{"compound": "rhombohedral ordered Cd0.5Zn0.5Se (11-20) surface", "space_group": "#160", "system": "8.3 Å slab", "method": "PBEsol", "VBM depth below vacuum [eV]": 5.71}
{"compound": "MoPt5", "space_group": "P-62m", "system": "(10-10) surface, 16.6 Å film", "method": "PBEsol", "specific surface energy [J/m2]": 2.29}
{"compound": "triclinic Sr3Pd3Si", "space_group": "#2", "system": "neutral silicon vacancy, 28-atom supercell", "method": "r²SCAN", "average outward relaxation of the first-neighbor shell around the defect [Å]": 0.183, "maximum atomic displacement in the host lattice [Å]": 0.515}
{"compound": "β-GaSe", "system": "beryllium dopant on a gallium site, on 1 of 16 sublattice sites", "method": "DD-r2SCANH", "remark": "doubtful", "cell spin magnetic moment [Bohr magnetons]": 0.500, "largest on-site spin moment [Bohr magnetons]": 0.077}
{"compound": "rhombohedral BaAl", "space_group": "#166", "system": "thallium dopant on an aluminum site, on 1 of 14 sublattice sites", "method": "r²SCAN", "substitutional energy [eV]": -0.15}
{"compound": "monoclinic CaIn2Te3S", "space_group": "#5", "method": "PBEsol", "volume [Å³/atom]": 30.6}
{"compound": "Ca2Ag4Al5", "space_group": "Fmmm", "system": "Sn substituting for Al (site 3 of 3), 1 in 15", "method": "r²SCAN", "substitutional energy [eV]": 0.25}
{"compound": "orthorhombic Cu2ZnSiS4", "space_group": "#31", "system": "silver dopant on a copper site, on 1 of 8 sublattice sites", "method": "HSE06", "calculated max. energy gap near E_F [eV]": 2.614, "calculated energy of the lowest unoccupied state relative to the highest occupied state [eV]": 2.614, "expt.": "undoped Cu2ZnSiS4 (orthorhombic wurtz-stannite, Pmn21): optical gap 3.25 eV (optical band edge)"}
{"compound": "hexagonal Na3Ba3AsSb2", "space_group": "#189", "method": "PBEsol", "electron effective mass m* [m_e]": 0.21}
{"compound": "rhombohedral CsReF6 (11-20) surface", "space_group": "#148", "system": "4.0 Å slab", "method": "r²SCAN", "electron affinity χ [eV]": 5.33}
{"compound": "Ca2PtP", "system": "(010) surface slab, approximately 9 Å thick, indexed in the ordered unit cell, with Sr on the outermost Ca sites", "method": "vdW-DF3-opt1", "mean density of states in a window of roughly ±0.2 eV centred on E_F [states/eV per atom]": 0.458}
{"compound": "tetragonal MoRh3Zn2", "space_group": "#123", "method": "BEEF-vdW", "mean density of states in a window of roughly ±0.2 eV centred on E_F [states/eV per atom]": 0.640}
{"compound": "La3YBi3Sb", "space_group": "Amm2", "method": "PET-OMat-S (machine-learned potential)", "modulus of rigidity (Hill average) [GPa]": 23.78, "modulus of elasticity (Hill average) [GPa]": 61.35, "highest phonon frequency at q = 0 for the cell used in the calculation [cm⁻¹]": 140.1, "alloy formation enthalpy from the Cmmm parent compounds La3YSb4 and La3YBi4 [meV/atom]": 2.224, "Poisson's ratio ν_H in the Hill approximation": 0.290, "longitudinal sound velocity v_l (polycrystalline) [km s⁻¹]": 3.298}
{"compound": "Co3NiCu3", "space_group": "Fmm2", "method": "PBEsol", "mean density of states in a window of roughly ±0.4 eV centred on E_F [states/eV per atom]": 0.923, "spin polarization around the Fermi energy [%]": -56.29, "largest on-site spin moment [Bohr magnetons]": 1.625}
{"compound": "monoclinic Sr2ScBiO6 (010) surface", "space_group": "#14", "system": "11.6 Å slab", "method": "SevenNet-0 (machine-learned potential)", "specific surface energy [J/m2]": 0.96}
{"compound": "HfRuSi", "space_group": "Pnma", "system": "(100) surface, 12.7 Å film", "method": "HSE06", "remark": "doubtful: it includes the strain energy of another functional's geometry", "specific surface energy [J/m2]": 2.93}
{"compound": "Mg2CrRh5B2", "space_group": "P4/mbm", "method": "WC", "remark": "not the ground state", "mean density of states in a window of roughly ±0.4 eV centred on E_F [states/eV per atom]": 0.520, "spin polarization around the Fermi energy [%]": 45.44, "largest on-site spin moment [Bohr magnetons]": 2.169}
{"compound": "VCoPtPd", "space_group": "I-4m2", "system": "neutral Co vacancy, 32-atom cell", "method": "PBEsol+DMFT", "max. long-lived d moment (PM state) [Bohr magnetons]": 0.957, "largest instantaneous d-shell moment m_inst [Bohr magnetons]": 2.013}
{"compound": "FePd2Cu", "space_group": "P4/mmm", "method": "PBEsol", "bulk modulus K [GPa]": 186}
{"compound": "CaIrPtSi2", "space_group": "Cmme", "system": "Ru substituting for Ir, 1 in 6", "method": "r²SCAN", "unit-cell edge length a [Å]": 5.848, "b-axis length [Å]": 5.850, "unit cell dimension c [Å]": 9.942, "average distance from the dopant site to its 4 nearest neighbors [Å]": 2.380, "relative variation of the volume per atom [%]": 0.129}
{"compound": "rhombohedral PdNi3 (11-20) surface", "space_group": "#166", "system": "7.7 Å slab", "method": "r²SCAN", "WF [eV]": 4.41}
{"compound": "tetragonal Cu2CdSiSe4", "space_group": "#121", "system": "sulfur dopant on a selenium site, on 1 of 16 sublattice sites", "method": "HSE06", "remark": "doubtful: it includes the strain energy of another functional's geometry", "substitutional energy [eV]": -0.17}
{"compound": "SrHgO2", "system": "(11-20) surface slab, t ≈ 12 Å, outermost Hg atoms replaced with Cd", "method": "optB88-vdW", "VBM depth below vacuum [eV]": 4.31}
{"compound": "tetragonal IrCo2Al (110) surface", "space_group": "#123", "system": "5.5 Å slab", "method": "r²SCAN", "total magnetic moment per atom [μB/atom]": 1.07}